Within HSE06+D3(BJ), a sheet of Sn2Se3 (R-3m) (3 layers) is found to have a theoretical bandgap energy of 0.00 eV.

A slab model of the (100) surface of Sc2Se (around 7 angstroms thick, outermost scandium swapped out for silver) was studied in DFT-HSE06, where its theoretical bandgap energy equals 0.00 eV.

Al5N2PSb2 (Imm2) was studied in optB88-vdW, where its theoretical bandgap energy equals 0.00 eV.

Within DFT-r2SCAN, Ru2GeSn (P4/mmm) is found to have a theoretical bandgap energy of 0.00 eV.

Ni5Ir2Mn2 (C2/m) was studied in LAK, where its theoretical bandgap energy equals 0.00 eV.

Within DFT-HSE06, the (110) surface of ScZrRh2 (Fm-3m) (6.8 Å film) is found to have a theoretical bandgap energy of 0.00 eV.

Within DFT-PBEsol, L10 FeNi (P4/mmm) is found to have a theoretical bandgap energy of 0.00 eV.

Within DFT-HSE06, an InPt8(001) slab (I4/mmm) (5.9 Å thick layer) is found to have a theoretical bandgap energy of 0.00 eV.